DFT results

Within PBE+D3(BJ), Bi3Te2S (No. 164) (biaxial ε∥ = -2.4%, (0001) plane) is found to have a strain energy of 8.284 meV atom⁻¹ and an avg. in-plane stress (+ = tension) of -1.811 GPa.
B2NP (No. 160) (biaxial ε∥ = -0.75%, (0001) plane) was studied in GFN1-xTB (tight binding), where its strain energy equals 1.512 meV atom⁻¹ and its avg. in-plane stress (+ = tension) equals -3.651 GPa.
Ba2SrTi3O9 (Amm2) (-1% biaxial strain in the (001) plane) was studied in DFT (PBEsol), where its strain energy equals 3.109 meV atom⁻¹ and its avg. in-plane stress (+ = tension) equals -3.800 GPa.
zinc-blende GaSb (F-43m) (-0.75% uniaxial strain along [110]) was studied in PET-MAD-S 1.6 (machine-learned potential), where its strain energy equals 0.445 meV atom⁻¹ and its uniaxial stress (tension positive) equals -0.616 GPa.
lithium niobate (No. 14) (under uniaxial strain of +3% in the [010] direction) was studied in DFT (PBEsol), where its strain energy equals 3.631 meV atom⁻¹ and its uniaxial stress (tension positive) equals 3.431 GPa.
Within GFN1-xTB (tight binding), MoSSe (P-6m2) (+0.8% biaxial strain in the (0001) plane) (remark: doubtful: it relaxed to a cell whose proportions differ from the given one's by over 8%) is found to have a strain energy of 1.281 meV atom⁻¹ and an avg. in-plane stress (+ = tension) of 1.321 GPa.
4H-silicon carbide (No. 186) (shear strain of +2.4% between the [11-20] and [1-100] directions) was studied in EDIP (force field), where its strain energy equals 2.860 meV atom⁻¹ and its shear component of the stress tensor equals 3.657 GPa.
orthorhombic MnP (Pnma) (+3% uniaxial strain along [010]) was studied in PET-OMat-S (machine-learned potential), where its strain energy equals 5.714 meV atom⁻¹ and its uniaxial stress (tension positive) equals 4.813 GPa.
Within Tersoff (force field), wurtzite Si0.5Ge0.5 (No. 186) (ε_biax = -2.4% in the (0001) plane, all other strains zero) is found to have a strain energy of 17.32 meV atom⁻¹ and an avg. in-plane stress (+ = tension) of -5.769 GPa.
In4PAs2Sb (Amm2) (-1.6% uniaxial strain along [010]) was studied in MACE-MPA-0 (machine-learned potential), where its strain energy equals 1.306 meV atom⁻¹ and its uniaxial stress (tension positive) equals -0.871 GPa.
Within SevenNet-0 (machine-learned potential), VMn (No. 221) (shear strain of +3.6% between the [001] and [110] directions) is found to have a strain energy of -0.442 meV atom⁻¹ and a shear component of the stress tensor of -0.366 GPa.
Within EAM (force field), Fe3Co2Ni (No. 65) (under uniaxial strain of -3% in the [100] direction) (remark: doubtful: it relaxed to a cell whose proportions differ from the given one's by over 8%) is found to have a strain energy of 4.284 meV atom⁻¹ and a uniaxial stress (tension positive) of -3.815 GPa.
ordered ZrSe0.5Te1.5 (No. 156) (biaxial ε∥ = -0.5%, (0001) plane) was studied in rev-vdW-DF2, where its strain energy equals 0.527 meV atom⁻¹ and its avg. in-plane stress (+ = tension) equals -0.568 GPa.
In4Ga3PAs6 (No. 160) (under uniaxial strain of -1.5% in the [0001] direction) was studied in DFT (PBEsol), where its strain energy equals 1.897 meV atom⁻¹ and its uniaxial stress (tension positive) equals -1.554 GPa.
ordered Mg0.5Zn0.5O (No. 160) (biaxial ε∥ = -1.2%, (0001) plane) was studied in rigid-ion Morse (force field), where its strain energy equals 2.546 meV atom⁻¹ and its avg. in-plane stress (+ = tension) equals -2.898 GPa.
Mg5ZnO6 (No. 12) (biaxial ε∥ = +0.75%, (010) plane) was studied in SevenNet-l3i5 (machine-learned potential), where its strain energy equals 1.070 meV atom⁻¹ and its avg. in-plane stress (+ = tension) equals 2.322 GPa.